First-principles data

compound; space group; case; theory; remark; result
Sn6SiC; P3m1; -0.75% biaxial strain in the (0001) plane; PET-OMat-S (machine-learned potential); without LO-TO splitting; maximum zone-center phonon frequency (no LO-TO splitting) 493 cm-1
half-Heusler YPdSb; -; -2.4% biaxial strain in the (001) plane; r²SCAN; -; "elastic strain energy 14.64 meV/atom; mean biaxial stress (tension positive) -4.228 GPa"
rocksalt ZnO; -; +1.5% uniaxial strain along [001], other dimensions held; r²SCAN; -; "elastic strain energy 1.688 meV/atom; uniaxial stress σ (positive in tension) 3.507 GPa"
AlB2N3; Imm2; -; LDA; -; volume 7.1 Å^3/atom
LaTi2AlC; P4/mmm; -; PBEsol+DMFT; -; "maximum long-time d-shell magnetic moment in the paramagnetic phase 0.328 μB; maximum equal-time d-shell moment 1.608 μB; mass enhancement factor 1.339"
Y2CBr2; R-3m; +3.6% shear strain between [11-20] and [0001]; r2SCAN+rVV10; -; "elastic strain energy 0.963 meV/atom; shearing stress (τ) 0.356 GPa"
In2NAs; P3m1; -; GAM; -; volume 23.2 Å^3/atom
IrNi4Zn5; P4/mmm; -; r²SCAN; -; volume 12.0 Å^3/atom
RbK2H2F; I4/mmm; +0.75% biaxial strain in the (001) plane; PBEsol; -; "min. optical phonon freq. at Γ (imag. as negative) 61.55 cm-1; average high-frequency dielectric constant 2.588; orientationally averaged refractive index in the long-wavelength limit 1.609; optical anisotropy Δn (n_e − n_o) 0.002"
BaMg6Al2; P4/mmm; -; revTPSS; -; formation enthalpy -0.06 eV per atom
Nb3V3C2N4; P3m1; -; MACE-MPA-0 (machine-learned potential); -; "elastic modulus C44 96.66 GPa; Poisson's ratio (Voigt–Reuss–Hill average) 0.376; longitudinal wave speed c_L in a polycrystal 7.220 km s⁻¹; isotropic aggregate V_S 3.218 km s⁻¹; Θ_D (elastic) 502.6 K"
Pt4CuAl3; P4/mmm; -; r²SCAN; -; formation enthalpy -0.87 eV per atom
Ti2ZnGa; I4/mmm; on the lattice of Ti2ZnSn; HSE12; -; computed E_g 0.00 eV
Ca2AlTaO6; Fm-3m; -; r²SCAN; doubtful; m_h* (harmonic average over directions) 1.138 m_0
Ga3AlNP3; Pmm2; -; PBEsol; -; volume 17.7 Å^3/atom
ordered Ba0.5Sr0.5Te; R3m; -; GLLB-SC; -; computed smallest direct gap 4.024 eV
Cd5Zn; P-6m2; -; PBEsol; -; "DOS near E_F (about ±0.2 eV) 0.253 states/eV per atom; Drude plasma energy ħω_p averaged over directions 7.103 eV; intraband plasma frequency ω_p (E ∥ ab) 6.819 eV; Drude ħω_p (c-axis component) 7.640 eV; ρ_0λ averaged over transport directions 12.85 10⁻¹⁶ Ω m²; basal-plane ρλ 13.29 10⁻¹⁶ Ω m²"
InAl4N3As2; R3m; on the lattice of InGa4N3As2; HSE06; -; DOS near E_F (about ±0.2 eV) 0.075 states/eV per atom
chalcostibite CuSbS2; -; +2.4% biaxial strain in the (100) plane, other dimensions held; PBEsol; -; "elastic strain energy 10.09 meV/atom; mean biaxial stress (tension positive) 3.108 GPa"
BaSrLa4Zn2O10; I422; -; SevenNet-l3i5 (machine-learned potential); -; formation enthalpy -2.80 eV per atom
AuAlI4; I-4; -; LDA; -; conduction-band effective mass 0.26 m_0
Hf2MoSi6; C222; -; r²SCAN; -; formation enthalpy -0.44 eV per atom
AgCu; Pm-3m; on the lattice of PdCu; PET-OMat-S (machine-learned potential); without LO-TO splitting; maximum zone-center phonon frequency (no LO-TO splitting) 220 cm-1
CaCdCu4O6; Pmm2; -; PBEsol; -; formation enthalpy -1.06 eV per atom
Ag3In; I4/mmm; -; r²SCAN; -; "DOS near E_F (about ±0.2 eV) 0.278 states/eV per atom; mean Fermi velocity ⟨v_F⟩ 13.44 10⁵ m/s; Drude plasma energy ħω_p averaged over directions 8.732 eV; intraband plasma frequency ω_p (E ∥ ab) 8.698 eV; Drude ħω_p (c-axis component) 8.799 eV; ρ_0λ averaged over transport directions 9.025 10⁻¹⁶ Ω m²"
AgSbO2; Pnma; -; r²SCAN; -; volume 16.9 Å^3/atom
CaBi2O4; C2/m; -; PBEsol; -; static dielectric constant 27.0
MnTiF6; P-1; -; PBEsol; -; volume 14.5 Å^3/atom
W2Co6Al3Cu; I4mm; -; HSE06; -; DOS near E_F (about ±0.4 eV) 0.347 states/eV per atom
MgZnPb2As4; I-4; +1.2% uniaxial strain along [100]; r²SCAN; -; "elastic strain energy 0.483 meV/atom; uniaxial stress σ (positive in tension) 0.480 GPa"
AgCuO2; Pmmm; -; PBEsol; -; electrical resistivity at 300 K 48.9 uOhm cm
Zn3GeAl; P63mc; -; PET-OMat-S (machine-learned potential); without LO-TO splitting; maximum zone-center phonon frequency (no LO-TO splitting) 248 cm-1